Simulation summary

Na3InI2Cl4 (P-1), (001)-plane biaxial strain: +3%, cell clamped out of plane | r²SCAN | calculated minimum vertical band gap: 2.481 eV
LaZnSbN (R3m) | r²SCAN+D3(BJ)-ATM+SOC | formation enthalpy: -0.86 eV atom⁻¹
ordered Ta0.5Nb1.5Ru3 (Amm2) | PET-OMat-S (machine-learned potential) | atomic volume: 15.9 Å3/atom
La2Ag3Ga (Cm) | HSE06 | calculated band gap: 0.00 eV
Na2Al2OSe3 (C2) | r²SCAN+D4 | lowest optical-branch frequency at the BZ center (negative for an imaginary mode): 64.07 1/cm | ε∞ (isotropic average): 4.083 | direction-averaged n(0): 2.021
CaMg2Al6C6 (P-31m) | PBEsol | harmonic mean of the directional hole effective masses: 0.651 mₑ | arithmetic mean of the Voigt and Reuss shear moduli: 100.9 GPa | Hill-averaged Young's modulus: 242.1 GPa | ω_max(Γ) of the simulation cell: 723.3 1/cm | mixing enthalpy with respect to P-3m1 MgAl2C2 and P-3m1 CaAl2C2: 15.76 meV/atom | isotropic Poisson ratio (VRH): 0.200
Ir4Ga4AlB (C2/m) | r²SCAN | calculated band gap: 0.00 eV
Fe2AlB2 MAB phase | HSE06 | formation enthalpy: -0.15 eV atom⁻¹
In3Ga2As5 (R3m), -1.5% biaxial strain in the (0001) plane | SevenNet-l3i5 (machine-learned potential) | atomic volume: 26.8 Å3/atom
Pd2AuIn2 (P3m1) | r²SCAN | intrinsic resistivity at 300 K: 11.5 μΩ cm
CdZn2SeTe2 (P3m1) | r²SCAN | lattice constant a: 4.312 Å | c: 10.68 Å | density: 5.575 g/cc | avg. NN distance rNN: 2.589 Å
Fr2CaCl4 (I4/mmm) | MS0 | CBM effective mass: 0.41 mₑ